crystal, case, functional, remark, "energy of the transition state less that on the clean surface, both relative to the gas [eV]"
surface reaction Si2H6(ads) → SiH3SiH2(ads) + H(ads) on Ni/Si-terminated NiSi(111) with 2.6 Si adatoms per nm², cell cross-section 1.16 nm^2, optB88-vdW//rev-vdW-DF2, the same calculation in rev-vdW-DF2 missed its lab check on clean surfaces' barriers; it binds differently on the clean surface; the clean surface's value is doubtful, 0.21
the reaction H2* + F* → HF* + H* on Mo(110) precovered with 10.7 F per nm², 1.12 nm² cell, RPBE//rev-vdW-DF2, the layer has a lower arrangement that the search missed; the clean surface's value is doubtful, 0.82
splitting of surface-bound N2H4 into surface-bound NH2NH and H on the ruthenium (0001) surface already carrying 1.3 cyclopentadienyl ligands per square nanometer, cell cross-section 1.59 nm^2, rev-vdW-DF2, this method missed its lab check on clean surfaces' barriers; the clean surface's cell may differ in width, 0.34
reaction H2* → 2 H* on Si-terminated CoSi2(111) precovered with 2.0 Co(Cp) per nm², cell cross-section 1.49 nm^2, RPBE//rev-vdW-DF2, the clean surface was searched harder than the layer; the clean surface's cell may differ in width; the clean surface's value is doubtful; it binds differently on the clean surface, 0.46
reaction Rh(acac)(cod)* → Rh(cod)* + acac* on Rh(111) precovered with 3.8 NH per nm², "1.57 nm² cell, acac: acetylacetonate, cod: 1,5-cyclooctadiene", RPBE//rev-vdW-DF2, DFT didn't follow the whole path; the clean surface's value is doubtful, 1.16
reaction Mo(PF3)6* → Mo(PF3)5* + PF3* on Si-terminated tetragonal MoSi2(112) precovered with 15.7 Si per nm², cell cross-section 1.65 nm^2, r2SCAN+rVV10//rev-vdW-DF2, the same calculation in rev-vdW-DF2 missed its lab check on clean surfaces' barriers; the surface itself rearranges; the layer rearranges into a lower form than its reference; the search may have missed a lower arrangement of the layer; the layer is metastable; the clean surface's cell may differ in width, -0.88
conversion of surface-bound H2 to 2 H adatoms on the Ir(111) facet with an EtCp surface density of 1.2 per nm², cell cross-section 1.61 nm^2, RPBE//rev-vdW-DF2, the saddle is mainly another motion than the bond's breaking; the clean surface's cell may differ in width; the clean surface's value is doubtful, 0.10
the reaction Si2H6* → SiH3SiH2* + H* on Si-terminated C54-TiSi2(111) precovered with 8.8 Si per nm², 1.36 nm² cell, rev-vdW-DF2, this method missed its lab check on clean surfaces' barriers; it binds differently on the clean surface, 0.98
reaction Ni(CH2CHCH2)(Cp)* → Ni(cyclo[CCHCHCHCH])(CH2CHCH2)* + H* on Al/Ni-terminated NiAl(110) precovered with 0.6 Ni(Cp) per nm², cell cross-section 1.64 nm^2, rev-vdW-DF2, this method missed its lab check on clean surfaces' barriers; DFT didn't follow the whole path; the clean surface's cell may differ in width, -0.15
Al(CH3)2Cl* → Al(CH3)2* + Cl* on Al-terminated θ-CuAl2(001) with 10.9 N/nm² preadsorbed, cell cross-section 1.46 nm^2, rev-vdW-DF2, this method missed its lab check on clean surfaces' barriers; the surface itself rearranges; may include a further rebuilding of the surface; it binds differently on the clean surface, -0.39
the reaction HCO* → CH* + O* on Co/Si-terminated CoSi(100) precovered with 13.7 Si per nm², 1.17 nm² cell, optB88-vdW//rev-vdW-DF2, "the same calculation in rev-vdW-DF2 missed its lab check on clean surfaces' barriers; the barrier may be far too high, as the path may not begin at the reactant's lowest pose; the clean surface's value is doubtful", -0.14
the reaction SiH3N(CH3)2* → N(CH3)2* + SiH3* on Si-terminated IrSi(011) (axes b < a < c) precovered with 3.8 PF3 per nm², 1.57 nm² cell, rev-vdW-DF2, "this method missed its lab check on clean surfaces' barriers; only an estimate, as no saddle converged; the clean surface's value is doubtful; it binds differently on the clean surface", 2.03